compound & space group & system & functional & remark & result \\
\hline
SrBe2PAs & #107 & - & TASK & - & direction-averaged hole mass mh (harmonic mean) 0.295 m_e \\
LaOsGe3 & #107 & (100) slab, film thickness 4.4 Å & WC & - & density of states N(E) averaged over approximately EF ± 0.2 eV 0.566 states/eV per atom \\
Co4Pt5Ni & #123 & (110) slab, film thickness 7.5 Å & EAM (force field) & - & surface energy σ 2.54 J/m2 \\
KTl & #194 & Au_Tl defect (site 1 of 2), 1 out of 16 & r2SCAN & - & highest spin magnetic moment among all atomic sites 0.128 μ_B \\
ZnAl & P4/mmm & (110) surface, 11.9 Å film & r2SCAN & - & density of states N(E) averaged over approximately EF ± 0.2 eV 0.357 states/eV per atom \\
Zn2VO4 & #12 & - & PET-OMat-S (machine-learned potential) & without LO-TO splitting & highest Γ-point phonon frequency 711 1/cm \\
Ti3NbCo8 & #8 & Zr_Ti defect (next to 12 Co and 4 Ti), 1 out of 9 & PET-OMAD-S (machine-learned potential) & - & substitution energy -0.01 eV \\
Ta3Zn2N & #213 & C_N defect, 1 out of 4 & r2SCAN & - & unit cell dimension a 6.967 Å; average bond length at the dopant site (6 nearest neighbors) 2.182 Å; change in cell volume per atom 0.670 % \\